Computed values

Crystal; Symmetry; System; Method; Remark; Result
Na4BeAs2; R-3m; -; r²SCAN; doubtful; static k value 8.9
ordered ZrSSe0.5Te0.5; P3m1; (0001)-plane biaxial strain: +0.5%; rVV10; -; atomic volume 25.9 A^3/atom
Pt4Cu3; R3; -; EAM (force field); -; atomic volume 13.1 A^3/atom
LiGaSTe; I2_12_12_1; -; HSE06; -; average electron effective mass 0.32 m_0
Cs3AuC4N4; R3c; -; HSE06; -; formation enthalpy -0.18 eV/atom
Sr2Pb4Te5S; C2/m; -; PBEsol; -; "vt (polycrystal) 1.802 km s⁻¹; θD^el 186.3 K"
L12 Mn3Ge; Pm-3m; uniaxial strain ∥ [001]: -2.4%; HSE06; doubtful; lowest optical-branch frequency at the BZ center (negative for an imaginary mode) 147.2 cm⁻¹
ordered Mg0.5Zn0.5Se; I-42d; -; GLLB-SC; -; direction-averaged hole mass mh (harmonic mean) 0.448 m_0
Sr5Sb2OTe; P4/mmm; -; SevenNet-0 (machine-learned potential); -; atomic volume 32.9 A^3/atom
SrLa2InN; P4/mmm; -; PET-OMat-S (machine-learned potential); -; formation enthalpy -0.80 eV/atom
Cu2MnZrSe4; Fmm2; -; HSE06; -; atomic volume 24.3 A^3/atom
SrSbAs; P3m1; at the lattice parameters of BaSbAs; PBEsol; doubtful; "mean magnitude of the group velocity on the Fermi surface 5.793 10⁵ m/s; out-of-plane (c-axis) ρλ product 108.3 10⁻¹⁶ Ω m²"
WNbC; P-3m1; -; PET-MAD-S 1.6 (machine-learned potential); -; formation enthalpy -0.33 eV/atom
NbW2C2; R-3m; -; PET-OMAD-S (machine-learned potential); -; atomic volume 11.8 A^3/atom
SrInAlTe4; P4/nbm; -; r2SCAN+D3(BJ)-ATM; -; "average electronic part of the relative permittivity 7.392; zero-frequency electronic refractive index (directional average) 2.719"
CaPdCuGa2; I-4m2; -; PET-OMat-S (machine-learned potential); without LO-TO splitting; highest Γ-point phonon frequency 214 cm⁻¹